r2SCAN ΔSCF on r2SCAN+rVV10 geometries predicts that a surface Ta atom (bonded to 5 N, and to F of the adsorbate; 0.6 Å below the adsorbate-free surface's top heavy atom; one of 4 alike) beside intact adsorbed MoF6 on distorted cubic TaN(100) without adsorbates (coverage 0.65 per nm²) (remark: its lab check passed, but had no case like this; the thin slab distorts; the surface is metastable, as it has a lower form; the slab is probably too thin, so it may be 0.4 eV off; at best metastable, as a reacted form is lower) has a ΔEB(Ta 4f7/2) relative to the substrate line of 0.12 eV, an initial-state Ta 4f7/2 chemical shift referenced to the substrate signal of -0.04 eV and a final-state term of ΔEB(Ta 4f7/2) relative to the substrate peak of 0.16 eV.